{"compound": "B-type Sc2O3", "system": "Fe-on-Sc substitution (site 3 of 3), 1 in 12", "method": "PBEsol+DMFT", "largest long-lived d-shell local moment in the paramagnetic state [μB]": 4.693, "maximum equal-time d-shell moment [μB]": 4.722}
{"compound": "LiNi2IO6", "space_group": "R3", "system": "neutral Ni-on-I antisite, 40-atom cell", "method": "PBEsol+DMFT", "largest long-lived d-shell local moment in the paramagnetic state [μB]": 1.859, "maximum equal-time d-shell moment [μB]": 1.910}
{"compound": "RuIrO4 (ruthenium iridium oxide)", "space_group": "Cmmm, No. 65", "system": "neutral interstitial C atom, 24-atom cell", "method": "PBEsol+DMFT", "largest long-lived d-shell local moment in the paramagnetic state [μB]": 0.392, "maximum equal-time d-shell moment [μB]": 1.533}
{"compound": "CrAlF6", "space_group": "P-31c", "system": "Zn substituting for Al, 1 in 6", "method": "PBEsol+DMFT", "largest long-lived d-shell local moment in the paramagnetic state [μB]": 2.890, "maximum equal-time d-shell moment [μB]": 2.988}
{"compound": "Fe7InN2 (iron indium nitride)", "space_group": "Fm-3m, No. 225", "system": "P-on-N substitution, 1 in 8", "method": "PBEsol+DMFT", "largest long-lived d-shell local moment in the paramagnetic state [μB]": 2.733, "maximum equal-time d-shell moment [μB]": 2.885}
{"compound": "Zr2Ti4NbN7", "space_group": "Immm", "system": "Mn substituting for Ti (site 1 of 2), 12.5% Mn", "method": "PBEsol+DMFT", "largest long-lived d-shell local moment in the paramagnetic state [μB]": 4.501, "maximum equal-time d-shell moment [μB]": 4.560}
{"compound": "RuPtO4", "space_group": "P21/c", "system": "(010) surface, 6.7 Å film", "method": "PBEsol+DMFT", "largest long-lived d-shell local moment in the paramagnetic state [μB]": 1.031, "maximum equal-time d-shell moment [μB]": 1.881, "quasiparticle mass enhancement factor m*/m_b": 1.754}
{"compound": "LaNiSnSi (lanthanum nickel tin silicide)", "space_group": "Cmcm, No. 63", "method": "PBEsol+DMFT", "largest long-lived d-shell local moment in the paramagnetic state [μB]": 0.046, "maximum equal-time d-shell moment [μB]": 0.984, "quasiparticle mass enhancement factor m*/m_b": 1.095}
{"compound": "HfTiInN", "space_group": "P-3m1", "method": "PBEsol+DMFT", "largest long-lived d-shell local moment in the paramagnetic state [μB]": 0.104, "maximum equal-time d-shell moment [μB]": 1.568}
{"compound": "full-Heusler HfCo2Ga", "system": "neutral Hf vacancy, 32-atom cell", "method": "PBEsol+DMFT", "largest long-lived d-shell local moment in the paramagnetic state [μB]": 0.331, "maximum equal-time d-shell moment [μB]": 1.463}
{"compound": "Mn-Fe-Ga compound MnFe2Ga", "space_group": "Fm-3m, No. 225", "system": "(110)-oriented surface, 4.0 Å film", "method": "PBEsol+DMFT", "remark": "not the ground state", "largest long-lived d-shell local moment in the paramagnetic state [μB]": 1.774, "maximum equal-time d-shell moment [μB]": 2.637, "quasiparticle mass enhancement factor m*/m_b": 3.274}
{"compound": "Ti-In compound TiIn", "space_group": "Pmma, No. 51", "system": "(100)-oriented surface, 9.7 Å film", "method": "PBEsol+DMFT", "largest long-lived d-shell local moment in the paramagnetic state [μB]": 0.800, "maximum equal-time d-shell moment [μB]": 1.808, "quasiparticle mass enhancement factor m*/m_b": 1.721}
{"compound": "CaFeSbO5", "space_group": "C2/c, No. 15", "system": "Ni-on-Fe substitution, 1 in 4", "method": "PBEsol+DMFT", "largest long-lived d-shell local moment in the paramagnetic state [μB]": 4.653, "maximum equal-time d-shell moment [μB]": 4.685}
{"compound": "Fe6Al2B (iron aluminum boride)", "space_group": "P-62m, No. 189", "system": "neutral Al-on-Fe antisite defect (13-fold site), 27-atom cell", "method": "PBEsol+DMFT", "largest long-lived d-shell local moment in the paramagnetic state [μB]": 1.826, "maximum equal-time d-shell moment [μB]": 2.296}
{"compound": "Co-Ni-Ga compound Co2NiGa3", "space_group": "P-3m1, No. 164", "method": "PBEsol+DMFT", "largest long-lived d-shell local moment in the paramagnetic state [μB]": 0.413, "maximum equal-time d-shell moment [μB]": 1.385, "quasiparticle mass enhancement factor m*/m_b": 1.542}
{"compound": "Co-Ga compound Co8Ga", "space_group": "I4/mmm, No. 139", "system": "Zn-on-Co substitution (next to 11 Co and 1 Ga), 6.25% Zn", "method": "PBEsol+DMFT", "largest long-lived d-shell local moment in the paramagnetic state [μB]": 0.690, "maximum equal-time d-shell moment [μB]": 1.573}